Formula; Space group; System; Theory; Remark; Result
ilmenite-type calcium tin oxide; -; substitutional Pd impurity at the Ca site, 1/6 substitution; r2SCAN+D3(BJ); -; "total magnetic moment per cell 2 Bohr magnetons; highest spin magnetic moment among all atomic sites 1.356 Bohr magnetons"
tetragonal Al3GaZn4Y2; P-4m2; substitutional Sn impurity at the Ga site, 1/4 substitution; r2SCAN-L; doubtful: it includes the strain energy of another functional's geometry; substitution energy 0.55 eV
trigonal MoV5; P-3m1; neutral vanadium-on-Mo antisite, 36-atom simulation cell; r2SCAN; -; "avg. 1NN radial relaxation around the defect (+ outward, − inward) -0.011 Å; maximum atomic displacement in the host lattice 0.048 Å"
CrTaC2; P4/mmm; -; r2SCAN; doubtful: it includes the strain energy of another functional's geometry; ΔEf -0.34 eV atom⁻¹
tetragonal PtFeTa4; P4/mcc; neutral Fe-site vacancy, 24-atom simulation cell; HSE06; -; DOS within ~0.4 eV of EF 0.741 states/eV per atom
tetragonal NbHfO4; P-421m; neutral Nb-site vacancy, relative to the pure elements, supercell of 24 atoms; MACE-MPA-0 (machine-learned potential); -; formation enthalpy 3.92 eV
Pd2Au8Ag; C2/m; (001) surface, 12.3 Å film; PBEsol; -; workfunction 5.02 eV
trigonal CoIr(10-10) slab; P-3m1; 9.2 Å thick film; HISS; doubtful; workfunction 5.03 eV
triclinic AgSe2O5; P-1; neutral O-site vacancy (site 5 of 5), 32-atom simulation cell; PBEsol+D3(BJ); -; "total magnetic moment per cell 0.001 Bohr magnetons; highest spin magnetic moment among all atomic sites 0.006 Bohr magnetons"
Ti2C; I41/amd; -; r2SCAN; -; DOS within ~0.4 eV of EF 0.491 states/eV per atom
cubic Sn6GaBa2(1 1 0) slab; Fm-3m; 14.4 Å thick film; HSE06; -; workfunction 3.38 eV
orthorhombic Sn4Co; Ccce; -; r2SCAN-L; -; calculated band-gap energy 0.00 eV
hexagonal SnTaSe2(11-20) slab; P63/mmc; 5.1 Å thick film; rev-vdW-DF2; doubtful: it includes the strain energy of another functional's geometry; surface energy per unit area 1.00 J m⁻²
Ti2Zr2MoC5; R3m; neutral C vacancy (site 3 of 5), 40-atom cell; r2SCAN; -; DOS within ~0.4 eV of EF 0.265 states/eV per atom
orthorhombic Sn3HfO8; Immm; neutral O-site vacancy (site 2 of 3), 24-atom simulation cell; LDA; -; "calculated maximum gap around the Fermi energy 1.126 eV; calculated highest occupied to lowest unoccupied eigenvalue gap 1.126 eV"
triclinic Ga2In5P7; P1; -; TPSS; -; "calculated maximum gap around the Fermi energy 0.925 eV; calculated highest occupied to lowest unoccupied eigenvalue gap 0.925 eV"
hexagonal BiCuMg14; P-6m2; substitutional Al impurity at the Mg site (next to 12 Mg), x_Al = 2.38%; r2SCAN+D3(BJ); -; DOS within ~0.4 eV of EF 0.339 states/eV per atom
InTi2N MAX phase(11-20) slab; -; 4.6 Å thick film; r2SCAN; -; surface energy per unit area 1.85 J m⁻²
tetragonal SnV2; I4/mmm; -; SCAN+rVV10; -; "DOS within ~0.2 eV of EF 0.636 states/eV per atom; mean carrier speed at the Fermi energy 3.274 10⁵ m/s"
orthorhombic Pb4SrSe5(0 1 0) slab; Immm; 6.1 Å thick film; HSEsol; -; valence band maximum below the vacuum level 4.71 eV
trigonal Al3Cu2; P-3m1; -; BLYP; -; DOS within ~0.4 eV of EF 0.276 states/eV per atom
hexagonal Co5Mo; P-62m; substitutional Ir impurity at the Co site (next to 9 Co and 3 Mo), 1/30 substitution; PBEsol+DMFT; -; "largest screened d-shell local moment in the paramagnetic phase 0.465 Bohr magnetons; largest instantaneous d-electron local moment 1.780 Bohr magnetons"
tetragonal Pd2La2Ca(1 0 0) slab; P4/mbm; 11.9 Å thick film; HSE06; -; calculated band-gap energy 0.00 eV
monoclinic manganese disulphide (MnS2); Pm; neutral S-site vacancy (site 2 of 4), 24-atom simulation cell; LDA; doubtful: a label or description may not fit the structure that was computed; "total magnetic moment per cell 1.579 Bohr magnetons; highest spin magnetic moment among all atomic sites 2.732 Bohr magnetons"